Calculations on a Na-for-Ag substitution in AgGeTaO5 (space group C2/c, monoclinic) (1 out of 4) with r²SCAN+rVV10 (remark: doubtful: it includes the strain energy of another functional's geometry) yield a substitution energy of -3.5 eV.

With HSE, we obtain for a (010) slab of Nb-Mo compound NbMo5 (space group C2/m, monoclinic) (d_slab = 4.5 Å) a density of states within about 0.2 eV of the Fermi level of 0.890 states/eV per atom.

With HISS, we obtain for a neutral missing Nb atom in a sheet of InNbO3 (indium niobium oxide) (cell size N_atoms = 30) (remark: doubtful: differences from other cells or methods may come from unequal k-meshes, smearings or other settings) a largest spin moment on one atom of 0.176 μB.

Calculations on a neutral Ni antisite on the Cd site in La2NiCdSb4 (lanthanum nickel cadmium antimonide) (space group P-4m2, tetragonal) (cell size N_atoms = 32) with GGA-PBEsol yield a density of states within about 0.4 eV of the Fermi level of 0.559 states/eV per atom.

Calculations on neutral C in an interstitial position in Mo-Zn compound MoZn3 (space group Pm-3m, cubic) (cell size N_atoms = 32) with SOGGA11 yield a density of states within about 0.4 eV of the Fermi level of 0.378 states/eV per atom.

With rev-vdW-DF2, we obtain for a Na-for-Pt substitution in Pt-Al compound Pt2Al3 (space group P-3m1, trigonal) (1 out of 18) a density of states within about 0.4 eV of the Fermi level of 0.205 states/eV per atom.

Calculations on the (100) surface of Ba2CdP2 (space group Cmc21) (8.9 Å film) with GGA-PBEsol yield a surface energy of 0.8 J/m2.

With GGA-PBEsol, we obtain for a neutral B interstitial in Sr4TaTi3O12 (space group Im-3m) (40-atom cell) a density of states within about 0.4 eV of the Fermi level of 0.219 states/eV per atom.

Calculations on the (100) surface of AgCuIn2Te4 (space group I-42m) (9.5 Å film) with LDA yield an electron affinity of 4.8 eV.

Calculations on a (11-20) slab of Hg2Zn2S3Te (space group P3m1, trigonal) (d_slab = 10.1 Å) with r²SCAN+D4 yield an ionization energy of 5.2 eV.

With r²SCAN, we obtain for neutral H in an interstitial position in Y-Pd-Al compound YPd6Al (space group P4/mmm, tetragonal) (cell size N_atoms = 32) a density of states within about 0.4 eV of the Fermi level of 0.549 states/eV per atom.

Calculations on the (100) surface of CsKS (space group P4/nmm) (10.1 Å film) with PET-MAD-S 1.6+D3(BJ) (machine-learned potential) yield a surface energy of 0.3 J/m2.

Calculations on SnSi (tin silicide) (space group P21, monoclinic) with r²SCAN+rVV10 (remark: doubtful: it includes the strain energy of another functional's geometry) yield an energy of mixing from Si and Sn in the P43212 structure of 117.9 meV/atom.

Calculations on a neutral Sc antisite on the vanadium site in ScVF6 (scandium vanadium fluoride) (space group Fm-3m, cubic) (pure-element reservoirs, 32-atom supercell) with r²SCAN (remark: doubtful: the cells may be in different spin or electronic states, so their differences needn't come from the stated change) yield a formation energy of -4.2 eV.

Calculations on a (11-20) slab of InGa3PAs3 (space group R3m, rhombohedral) (d_slab = 6.1 Å) with HSEsol+SOC yield a computed band gap of 0.9 eV.

With HISS, we obtain for the (10-10) surface of Li2ZrF6 (space group P-31m) (12.9 Å film) a computed smallest direct gap of 10.23 eV.

Calculations on a neutral missing Ca atom in a sheet of CaPS3 (cell size N_atoms = 40) with HSE (remark: doubtful) yield an electron affinity of 7.0 eV.

With rev-vdW-DF2, we obtain for Lu2CAt2 (space group P-3m1) a density of states within about 0.2 eV of the Fermi level of 0.098 states/eV per atom.

Calculations on a (100) slab of Sr-Ca-Zn compound SrCa2Zn2 (space group I4/mmm, tetragonal) (d_slab = 7.4 Å) with GGA-PBEsol yield a surface energy of 0.5 J/m2.

Calculations on a neutral missing Sb atom (site 1 of 2) in In2PSb (space group P1, triclinic) (pure-element reservoirs, 36-atom supercell) with r²SCAN+SOC (remark: doubtful: it includes the strain energy of another functional's geometry) yield a formation energy of 2.6 eV.

Calculations on a Si-for-Pt substitution in L12 Fe3Pt (1 out of 8) with rMS-RPBEl (remark: doubtful) yield a net spin moment of the cell of 67.29 μB.

With r²SCAN+rVV10, we obtain for a (100) slab of Y4Al2O (yttrium aluminum oxide) (space group I4/mmm, tetragonal) (d_slab = 9.1 Å) a density of states within about 0.2 eV of the Fermi level of 0.712 states/eV per atom.

With GGA-PBEsol, we obtain for an In-for-Pb substitution (site 3 of 4) in MgPb7Se8 (magnesium lead selenide) (space group P-1, triclinic) (1 out of 14) a substitution energy of 0.4 eV.

With r²SCAN+SOC, we obtain for HfIr6Si4 (hafnium iridium silicide) (space group P-6m2, hexagonal) a density of states within about 0.4 eV of the Fermi level of 0.367 states/eV per atom.

Calculations on Re substituting for Ge in GeS2 (space group P42/nmc) (1 in 8) with mTASK yield a net spin moment of the cell of 0.998 μB and a largest spin moment on one atom of 0.704 μB.

With r²SCAN, we obtain for NiCu2Sb4 (nickel copper antimonide) (space group C2/m, monoclinic) (remark: doubtful: the cells may differ in a second way, such as a distortion that only some of them made, so their differences needn't come from the stated change) a density of states within about 0.4 eV of the Fermi level of 0.435 states/eV per atom.

Calculations on Ti3ZnN (titanium zinc nitride) (space group P63/mmc, hexagonal) with GGA-PBEsol yield a density of states within about 0.2 eV of the Fermi level of 0.398 states/eV per atom, a shear modulus (Hill average) of 91.23 GPa, a Young's modulus (Hill average) of 226.9 GPa, an elastic constant C11 of 298.8 GPa, an elastic constant C12 of 75.49 GPa and an elastic constant C13 of 65.41 GPa.

With optB86b-vdW, we obtain for a (10-11) slab of AlB2-type MgB2 (d_slab = 6.3 Å) (remark: doubtful: it includes the strain energy of another functional's geometry) a surface energy of 2.2 J/m2.

With PET-MAD-S 1.6 (machine-learned potential), we obtain for Rb2WF4Cl2 (space group C2/m) a volume of 21 Å³/atom.

With PET-OMat-S (machine-learned potential), we obtain for Ag substituting for Sr in Sr2CuO3 (space group Immm) (1 in 10) a substitution energy of 5.5 eV.

With r²SCAN+rVV10, we obtain for a S-for-F substitution (site 4 of 4) in Sr4Zn3F14 (strontium zinc fluoride) (space group P-62m, hexagonal) (1 out of 28) a computed widest gap near the Fermi level of 3.816 eV and a computed gap between filled and empty levels of 1.174 eV.

With GGA-PBEsol, we obtain for a neutral Ga antisite on the Al site (site 3 of 3) in In3Ga2Al3P8 (indium gallium aluminum phosphide) (space group Pm, monoclinic) (cell size N_atoms = 32) a computed widest gap near the Fermi level of 1.155 eV and a computed gap between filled and empty levels of 1.155 eV.